{"compound": "Mg2C3", "space_group": "C2/m", "system": "interstitial Zn", "method": "DFT-r2SCAN", "remark": "with the framework broken", "Eb of one added Zn atom [eV]": -4.93}
{"compound": "Mo₂AlC MAX phase", "space_group": "P6₃/mmc", "system": "interstitial zinc atom", "method": "DFT-r2SCAN", "Eb of one added Zn atom [eV]": -2.04, "voltage for inserting one zinc atom [V]": -1.02, "volume occupied by a single inserted Zn atom [Å3]": 11.8, "difference in total cell magnetic moment (with minus without one interstitial Zn atom) [Bohr magnetons]": 0.00}
{"compound": "orthorhombic Sc₃RhO", "space_group": "Cmcm", "system": "interstitial zinc atom", "method": "DFT-r2SCAN", "Eb of one added Zn atom [eV]": -1.73, "voltage for inserting one zinc atom [V]": -0.87, "volume occupied by a single inserted Zn atom [Å3]": 18.5, "difference in total cell magnetic moment (with minus without one interstitial Zn atom) [Bohr magnetons]": 0.00}
{"compound": "orthorhombic LaPd₂Al₁₀", "space_group": "Fmmm", "system": "interstitial zinc atom", "method": "DFT-r2SCAN", "remark": "with one Pd atom pushed out of its site, with the framework broken", "Eb of one added Zn atom [eV]": -1.27}
{"compound": "GeSi3", "space_group": "P-4m2", "system": "interstitial Zn", "method": "DFT-r2SCAN", "Eb of one added Zn atom [eV]": -2.31, "voltage for inserting one zinc atom [V]": -1.15, "volume occupied by a single inserted Zn atom [Å3]": 10.8, "difference in total cell magnetic moment (with minus without one interstitial Zn atom) [Bohr magnetons]": 0.00}
{"compound": "C11b tungsten silicide", "system": "interstitial zinc atom", "method": "DFT-r2SCAN", "Eb of one added Zn atom [eV]": -5.27, "voltage for inserting one zinc atom [V]": -2.63, "volume occupied by a single inserted Zn atom [Å3]": 19.3, "difference in total cell magnetic moment (with minus without one interstitial Zn atom) [Bohr magnetons]": 0.00}
{"compound": "tetragonal Ti₄MoC₄", "space_group": "I4/m", "system": "interstitial zinc atom", "method": "DFT-r2SCAN", "Eb of one added Zn atom [eV]": -2.35, "voltage for inserting one zinc atom [V]": -1.17, "volume occupied by a single inserted Zn atom [Å3]": 12.0, "difference in total cell magnetic moment (with minus without one interstitial Zn atom) [Bohr magnetons]": 0.00}
{"compound": "cubic Mg₃CdSe₄", "space_group": "P-43m", "system": "interstitial zinc atom", "method": "r2SCAN+rVV10", "Eb of one added Zn atom [eV]": -2.51, "voltage for inserting one zinc atom [V]": -1.25, "volume occupied by a single inserted Zn atom [Å3]": 16.5, "difference in total cell magnetic moment (with minus without one interstitial Zn atom) [Bohr magnetons]": 0.00}
{"compound": "Fe4AlSi3", "space_group": "P4/mmm", "system": "interstitial Zn", "method": "DFT-r2SCAN", "remark": "with one Fe atom pushed out of its site, with the framework broken", "Eb of one added Zn atom [eV]": -7.51}
{"compound": "WC-type niobium mononitride", "space_group": "P-6m2", "system": "interstitial zinc atom", "method": "DFT-r2SCAN", "Eb of one added Zn atom [eV]": -8.18, "voltage for inserting one zinc atom [V]": -4.09, "volume occupied by a single inserted Zn atom [Å3]": 15.6, "difference in total cell magnetic moment (with minus without one interstitial Zn atom) [Bohr magnetons]": 0.00}
{"compound": "HfZr2N", "space_group": "Cmc21", "system": "interstitial Zn", "method": "DFT-r2SCAN", "Eb of one added Zn atom [eV]": -1.62, "voltage for inserting one zinc atom [V]": -0.81, "volume occupied by a single inserted Zn atom [Å3]": 19.0, "difference in total cell magnetic moment (with minus without one interstitial Zn atom) [Bohr magnetons]": 0.00}
{"compound": "tetragonal GaTi₈N₄", "space_group": "I4/m", "system": "interstitial zinc atom", "method": "DFT-r2SCAN", "remark": "for that concentration alone, with the framework broken", "Eb of one added Zn atom [eV]": -2.25}
{"compound": "trigonal Ta₆CN₂", "space_group": "P-31m", "system": "interstitial zinc atom", "method": "DFT-r2SCAN", "Eb of one added Zn atom [eV]": -4.70, "voltage for inserting one zinc atom [V]": -2.35, "volume occupied by a single inserted Zn atom [Å3]": 12.2, "difference in total cell magnetic moment (with minus without one interstitial Zn atom) [Bohr magnetons]": 0.00}
{"compound": "pyrochlore yttrium ruthenate", "system": "interstitial zinc atom", "method": "DFT-r2SCAN", "remark": "may include the filling of a band", "Eb of one added Zn atom [eV]": -1.98, "voltage for inserting one zinc atom [V]": -0.99}
{"compound": "hexagonal Ni₇B₃", "space_group": "P6₃mc", "system": "interstitial zinc atom", "method": "DFT-r2SCAN", "remark": "with one B atom pushed out of its site, with the framework broken", "Eb of one added Zn atom [eV]": -2.20}
{"compound": "ScTi2N", "space_group": "Cmmm", "system": "interstitial Zn", "method": "DFT-r2SCAN", "Eb of one added Zn atom [eV]": -1.90, "voltage for inserting one zinc atom [V]": -0.95, "volume occupied by a single inserted Zn atom [Å3]": 17.7, "difference in total cell magnetic moment (with minus without one interstitial Zn atom) [Bohr magnetons]": 0.00}
{"compound": "YSc3O6", "space_group": "Ia-3", "system": "interstitial Zn", "method": "DFT-r2SCAN", "Eb of one added Zn atom [eV]": -5.55, "voltage for inserting one zinc atom [V]": -2.77, "volume occupied by a single inserted Zn atom [Å3]": 12.4, "difference in total cell magnetic moment (with minus without one interstitial Zn atom) [Bohr magnetons]": 0.00}
{"compound": "tetragonal Nb₃B₂", "space_group": "P4/mbm", "system": "interstitial zinc atom", "method": "DFT-r2SCAN", "remark": "with one B atom pushed out of its site, with the framework broken", "Eb of one added Zn atom [eV]": -4.76}
{"compound": "tetragonal MgHg₄Te₅", "space_group": "I-4m2", "system": "interstitial zinc atom", "method": "r2SCAN+rVV10", "remark": "with one Hg atom pushed out of its site, may include the filling of a band, with the framework broken", "Eb of one added Zn atom [eV]": -0.67}
{"compound": "triclinic Sr₅La₅CuNi₄O₂₀", "space_group": "P1", "system": "interstitial zinc atom", "method": "DFT-r2SCAN", "Eb of one added Zn atom [eV]": -1.17, "voltage for inserting one zinc atom [V]": -0.59, "volume occupied by a single inserted Zn atom [Å3]": 21.5, "difference in total cell magnetic moment (with minus without one interstitial Zn atom) [Bohr magnetons]": 2}
{"compound": "rhombohedral VMo₂C₂", "space_group": "R-3m", "system": "interstitial zinc atom", "method": "DFT-r2SCAN", "Eb of one added Zn atom [eV]": -4.58, "voltage for inserting one zinc atom [V]": -2.29, "volume occupied by a single inserted Zn atom [Å3]": 18.0, "difference in total cell magnetic moment (with minus without one interstitial Zn atom) [Bohr magnetons]": 0.00}
{"compound": "Hf2Ti3N4", "space_group": "P-3m1", "system": "interstitial Zn", "method": "DFT-r2SCAN", "Eb of one added Zn atom [eV]": -2.45, "voltage for inserting one zinc atom [V]": -1.22, "volume occupied by a single inserted Zn atom [Å3]": 14.5, "difference in total cell magnetic moment (with minus without one interstitial Zn atom) [Bohr magnetons]": 0.00}
{"compound": "trigonal In₂Al₄O₉", "space_group": "P-3c1", "system": "interstitial zinc atom", "method": "DFT-r2SCAN", "remark": "with the framework broken", "Eb of one added Zn atom [eV]": -5.25}
{"compound": "MgTa2N4", "space_group": "Cmcm", "system": "interstitial Zn", "method": "DFT-r2SCAN", "Eb of one added Zn atom [eV]": -2.52, "voltage for inserting one zinc atom [V]": -1.26, "volume occupied by a single inserted Zn atom [Å3]": 14.9, "difference in total cell magnetic moment (with minus without one interstitial Zn atom) [Bohr magnetons]": 0.00}